Calculated properties

Formula & Space group & Case & Functional & Remark & Result \\
\hline
amorphous SiO2 with 4.1 OH per nm² & - & band of the Si-O stretch of OH bonded to Si (mixed with the bend of OH bonded to Si; motion of the slab's own bonds; the higher in wavenumber of 2 such; one mode per cell) at the reacting site before the step O-H* + SiMe2(NMe2)2 → O-SiMe(NMe2)2* + CH4, 1.5 nm² cell & r2SCAN+rVV10 & such values missed their lab check in r2SCAN+rVV10; one small patch, and a learned potential made the glass & harmonic wavenumber 1063 cm-1 \\
germanium & - & P-C pair (PGe–CGe), net spin 1 μB at charge 0 and 0 μB at charge -1 & DFT-r2SCAN & the pair isn't bound at some charges & mass-weighted displacement ΔQ between the charge states (0/-1) 1.34 amu^½ Å; largest displacement of an atom between the charge states (0/-1) 0.15 Å \\
cubic cobalt disilicide & Fm$\bar{3}$m, #225 & Zr on Si's site near Si on Co's site & DFT-r2SCAN & - & relaxation volume (192-site supercell) 20.7 Å³; distance from the defect atom to the nearest Co atom 2.39 Å; Bader charge of the Zr defect atom 1.49 e \\
water attack on cluster-modeled Ta$_2$O$_5$ (TaO(OH)$_2$-OTaO(OH)$_2$) with Ta-O bond rupture in aqueous solution & - & 1 further explicit water, in pure water, hydrolysis & r2SCAN-D4/SMD//B3LYP-D4 & this method missed its lab check; the change with temperature is unreliable; rough, as its top isn't a saddle; the metal has fewer neighbors than in many solids, so may react far more easily than its film; the metal may hold too few waters; ωB97M-V's barriers on metals are below measured ones; forms with a further bridge, which can be much lower, were left out & log10 of the Eyring rate per bond in s⁻¹ (80 °C, in pure water) 4.6; log10 of the Eyring rate per bond in s⁻¹ (160 °C, in pure water) 6.0 \\
interstitial H atom beneath the Pd(111) surface & - & the most weakly bound atom of an adsorbed layer of 15.1 H atoms/nm² (9 per cell), with the others left on the surface, most stable site 2.15 to 4.3 Å deep & r2SCAN+rVV10 on rescaled rev-vdW-DF2 geometries & the same calculation in rev-vdW-DF2 missed its lab check on pure metals & energy relative to H on the surface 0.41 eV \\
amorphous In-Ga-Zn oxide (In:Ga:Zn = 1:3:2) & - & O atom (bonded to 1 In, 1 Ga and 1 Zn; 3.22 Å from the defect) at interstitial H (charge -1; as H on metal; nearest metals Zn at 1.8 Å, In at 2.0 Å, Zn at 2.0 Å, Ga at 3.1 Å and Zn at 3.6 Å) & DFT-r2SCAN & such values missed their lab check; a learned potential made the glass; usually not the lowest form at this charge; includes a lasting rearrangement of the glass & quadrupole coupling C_Q of ¹⁷O 5.10 MHz; field-gradient asymmetry η 0.49 \\
bare monoclinic ZrO2(-111) & - & F atom (in F4W; bonded to W, and to Zr of the surface; F-W 1.99 Å, F-surface Zr 2.26 Å) of the adsorbed product of the step WF5* → WF4* + F* (earlier: WF6 dissociates at its bond to F), coverage 0.75 per nm² & r2SCAN ΔSCF on r2SCAN+rVV10 geometries & not checked against measurements; the product may have lower forms & core-level F 1s binding-energy shift (relative to F bonded to W in gaseous WF6) -2.65 eV; initial-state part of the F 1s shift (relative to F bonded to W in gaseous WF6) -1.49 eV; final-state (screening) part of the F 1s shift (relative to F bonded to W in gaseous WF6) -1.16 eV \\
diamond(111), with one H on each top C atom, after adsorbing 1.1 O per nm² & - & 0.88 nm² cell & RPBE//r2SCAN+rVV10 & r2SCAN+rVV10 missed its lab check on level shifts & shift of the vacuum level from the unmodified surface (against the potential deep in the slab) 0.13 eV \\
4H-silicon carbide & P6$_3$mc, #186 & C-S pair (C$_{\mathrm{i}}$–S$_{\mathrm{C}}$), 4H polytype, charge +1, spin 1/2, on the hexagonal site of C, about C1 symmetry, nucleus: S with 4 Si at 2.14 to 2.20 Å, part of the defect, 2.68 Å from the atom with the most spin & DFT-HSE06 & the isotropic part lacks core polarization & principal ³³S hyperfine value (smallest in size) 21.5 MHz; principal ³³S hyperfine value (middle in size) 21.5 MHz; principal ³³S hyperfine value (largest in size) 26.7 MHz \\
AlN(10-10), with one F on each top Al and one H on each top N & - & O atom (bonded to Mo; one of 2 alike) of intact adsorbed MoO2Cl2, coverage 1.08 per nm² & r2SCAN ΔSCF on r2SCAN+rVV10 geometries & its lab check passed, but had no case like this & core-level O 1s binding energy (from the vacuum level of the adsorbate-free surface, calibrated to one measured line) 537.09 eV \\
V_O–H complex near the a-HfO$_2$/a-SiO$_2$ interface, model 2 & - & 1.0 Å into the amorphous HfO2 from interface 1 & DFT-r2SCAN & one site in one model; not checked against measurements & binding energy (positive if bound) relative to interstitial H 5.0 Å into the amorphous HfO2 (Fermi level at the CBM of amorphous HfO2) -0.78 eV \\
CH$_3$CCH(a) → CH$_3$CC(a) + H(a) on the W(110) facet & - & - & optB88-vdW//rev-vdW-DF2 & not checked against measurements & reaction energy (each species adsorbed separately) 0.00 eV \\
gaseous CoCp(CO)(OH2)⁻ & - & doublet, in loosely held pieces, anion of: aqua(carbonyl)(cyclopentadienyl)cobalt & ωB97X-D3(BJ) & - & Hirshfeld charge on the Co atom -0.05 e; Hirshfeld spin population on the Co atom 1.32 \\
amorphous indium gallium oxide with an atomic In:Ga ratio of 3:1 & - & O atom (bonded to 2 In and 1 Ga; 2.99 Å from the defect) at an O vacancy holding one H (charge -1; as H on metal; the missing O was bonded to 3 In and 1 Ga; nearest metals In at 2.1 Å, In at 2.2 Å, Ga at 2.5 Å, In at 2.7 Å and In at 3.6 Å) & LAK on r2SCAN geometries & such values missed their lab check; a learned potential made the glass; it may ionize in a larger cell; metals trap two of the electrons, and in HSE06 such forms are almost never as stable as charge +1 & quadrupole coupling C_Q of ¹⁷O 5.24 MHz \\
wurtzite ZnO & P63mc & Sb on Zn's site, net spin 0 μB at charge +3 and 1 μB at charge +2, in a metastable form at charge +2 & DD-r2SCAN & one charge is never the lowest (negative U) & transition level above valence band (+3/+2) 2.31 eV; transition level below conduction band (+3/+2) 1.04 eV \\
Cl⁻ production by DEA to gas-phase GeCl$_3$(OSiH$_3$) with GeCl$_2$(OSiH$_3$) as the neutral fragment & - & - & CCSD(T)//ωB97X-D3(BJ) & not checked against measurements & thermochemical threshold energy at 0 K 0.42 eV \\
aqueous F⁻-assisted H$_2$O$_2$ oxidation of the Si-H bond of SiH(GeH$_3$)$_2$-H, a cluster model for SiGe & - & 3 further explicit waters, etchant at 1 mol/L, its parts already together, multistep oxidation & LC-ωPBE-D3(BJ)/SMD//B3LYP-D4 & this method missed its lab check & Gibbs energy barrier at 25 °C (largest rise from the reactants or any minimum reached first) 154.4 kJ/mol; log10 of the Eyring rate per bond in s⁻¹ (25 °C, 1 mol/L of preassociated etchant) -14.3 \\
Mo(CO)6 on a tetragonal MoSi2(110) surface terminated by both Mo and Si atoms & - & - & optB88-vdW//rev-vdW-DF2 & the same calculation in rev-vdW-DF2 missed its lab check on binding energies & harmonic free energy of adsorption at 10 Pa (200 °C) 0.17 eV; harmonic free energy of adsorption at 10 Pa (300 °C) 0.46 eV; harmonic free energy of adsorption at 10 Pa (400 °C) 0.73 eV \\
zircon (ZrSiO$_4$) & - & La-La pair (LaZr–LaZr), charge +2, spin 2, about C2 symmetry, nucleus: O with 1 Si at 1.65 Å and 2 Zr at 2.20 to 2.30 Å, 2.3 Å from the atom with the most spin, mean of 2 alike & DD-PBE0 on HSE06 geometries & the defect's images may have set the spin's place & isotropic ¹⁷O hyperfine coupling a -11.4 MHz; axial ¹⁷O hyperfine coupling b (A∥ = a + 2b) -11.8 MHz; quadrupole coupling eQVzz/h of ¹⁷O 3.50 MHz; net spin on the atom (in its Voronoi cell) 0.281 electrons \\
ordered Hf$_{0.5}$Zr$_{0.5}$O$_2$ & Pc, #7 & Cr substituting for Hf (CrHf), polar orthorhombic phase, Hf and Zr in alternate (001) planes, charge +1, spin 1/2, about C1 symmetry, nucleus: O with 2 Zr at 2.12 to 2.39 Å, 1 Cr at 2.13 Å and 1 Hf at 2.26 Å, 2.13 Å from the atom with the most spin & r2SCAN on HSE06 geometries & may be spin-contaminated; in a test radical the isotropic part was over 25% off the all-electron value & isotropic ¹⁷O hyperfine coupling a -0.22 MHz; axial ¹⁷O hyperfine coupling b (A∥ = a + 2b) 1.86 MHz \\
MgZnSe2 & P-4m2 & Bi on Mg's site, an ordered alloy & DD-RSH-CAM & - & distance from the Bi atom to its nearest neighbour, Se (charge 0) 2.77 Å; displacement of the Bi atom from the lattice site (charge 0) 0.69 Å; distance from the Bi atom to its nearest neighbour, Se (charge -1) 2.76 Å; displacement of the Bi atom from the lattice site (charge -1) 0.84 Å \\
Mo(CH2CHCHCH2)3 adsorbed on Mo(110) precovered with 11.4 O per nm² & - & 1.75 nm² cell & rev-vdW-DF2 & the layer has a lower arrangement that the search missed & net Bader charge on the adsorbate -0.12 e; work function change on adsorption -1.63 eV; highest harmonic wavenumber of the adsorbate 3110 cm-1 \\
amorphous GeS2 & - & one NH3 molecule, at one cell's lowest site, centred 1.3 Å from the nearest atom of the undisturbed glass, closest contact N to Ge 1.98 Å, at rest & r2SCAN+rVV10 & a learned potential made the glass & harmonic wavenumber of the guest with the glass held still (highest mode) 3420 cm-1; harmonic wavenumber of the guest with the glass held still (2nd highest mode) 3280 cm-1; harmonic wavenumber of the guest with the glass held still (3rd highest mode) 2960 cm-1; harmonic wavenumber of the guest with the glass held still (4th highest mode) 1590 cm-1; harmonic wavenumber of the guest with the glass held still (5th highest mode) 1580 cm-1; harmonic wavenumber of the guest with the glass held still (6th highest mode) 1320 cm-1 \\
MgZn7Se8 & F-43m & interstitial B, an ordered alloy & DFT-r2SCAN & the guest may have taken a host atom's site & Bader charge of the B atom (defect charge +3) 0.78 e \\